First-principles data

Formula; Space group; System; Functional; Surface energy γ [J/m^2]
full-Heusler SnNbNi2(331); -; spin polarization neglected; r²SCAN; 1.5
InAc3Se6(131); Cmc21, no. 36; -; r2SCAN+rVV10; 0.7